## GaAlO₂ (Imm2)
RPA@r2SCAN results
remark: doubtful: the cell and its end members may not have kept one structure
GaO–AlO mixing energy (Immm endmembers as reference): -48.76 meV atom⁻¹